PBEsol+U+SOC run on hexagonal YHBr2 in P63/mmc, hexagonal finished: electron band mass = 0.96 m₀
LDA run on rhombohedral Sn3SeS5 in R3, rhombohedral finished: electron band mass = 0.39 m₀
mBJ run on half-Heusler TaIrGe finished: electron band mass = 0.29 m₀
r2SCAN+SOC run on monoclinic Ca4PAsBr2 in P2/m, monoclinic (remark: doubtful) finished: electron band mass = 0.47 m₀
HSE06 run on BaHfIrAl in F-43m finished: electron band mass = 0.23 m₀
r2SCAN run on Lu2AsPO8 in I-4m2 finished: electron band mass = 0.55 m₀
r2SCAN run on cubic TaPtAl in F-43m, cubic finished: electron band mass = 0.18 m₀
r2SCAN run on BaTa2O6 in P-31m (remark: doubtful) finished: electron band mass = 2.25 m₀
r2SCAN+rVV10 run on tetragonal MoW3O12 in P4, tetragonal (remark: doubtful) finished: electron band mass = 0.28 m₀
PBEsol run on SrGeO2 in Pmmn (remark: doubtful) finished: electron band mass = 1.05 m₀
LDA run on rhombohedral SnSc2Te4 in R-3m, rhombohedral finished: electron band mass = 0.97 m₀
HSE06 run on triclinic Rb2As2Cl3F5 in P1, triclinic (remark: doubtful) finished: electron band mass = 2.00 m₀
AK13 run on rhombohedral In6GaP4As3 in R3m, rhombohedral finished: electron band mass = 0.10 m₀
r2SCAN run on tetragonal CsKGa2S4 in I422, tetragonal finished: electron band mass = 0.46 m₀
r2SCAN run on monoclinic AlGa3GeAs2Se in Cm, monoclinic (remark: doubtful) finished: electron band mass = 0.08 m₀
r2SCAN run on monoclinic Cs3Rb3Cl2Br4 in C2, monoclinic finished: electron band mass = 0.40 m₀
mTASK run on orthorhombic Pb5Hg2S6Se in Imm2, orthorhombic finished: electron band mass = 0.97 m₀
PBEsol run on orthorhombic GaAl3Sb3As in Pmm2, orthorhombic (remark: doubtful) finished: electron band mass = 0.07 m₀
PBEsol run on tetragonal Li6SbAs in P4/nmm, tetragonal, superlattice with a 2 + 2 repeat (remark: doubtful) finished: electron band mass = 0.39 m₀
PBEsol run on monoclinic Ca2HgO2Cl2 in C2/m, monoclinic finished: electron band mass = 0.62 m₀
rev-vdW-DF2 run on monoclinic In2Ga4Te3SSe2 in Cm, monoclinic finished: electron band mass = 0.24 m₀
WC run on Ca3SbCl3 in Pm-3m finished: electron band mass = 0.41 m₀
r2SCAN+D3(BJ) run on cubic BaLa2Se4 in Fd-3m, cubic finished: electron band mass = 0.64 m₀
LAK run on tetragonal Rb2TeCl4I2 in I4/m, tetragonal finished: electron band mass = 0.61 m₀
PBEsol run on NaOsF6 in R-3m finished: electron band mass = 5.16 m₀
HSE06 run on tetragonal Cd5S2Te3 in I-4m2, tetragonal finished: electron band mass = 0.12 m₀
PBEsol run on monoclinic Ba2SiGeSe6 in C2, monoclinic finished: electron band mass = 0.35 m₀
r2SCAN run on Ba2AlGa3Te8 in P-42m finished: electron band mass = 0.28 m₀
mBJ run on rhombohedral SrCdO2 in R-3m, rhombohedral finished: electron band mass = 0.38 m₀
PBEsol run on rhombohedral CsScS2 in R-3m, rhombohedral finished: electron band mass = 0.50 m₀
PBEsol+U run on trigonal BaVPO6 in P312, trigonal finished: electron band mass = 1.51 m₀
r2SCAN+D3(BJ) run on Sr4O2I3Br in Cm finished: electron band mass = 0.54 m₀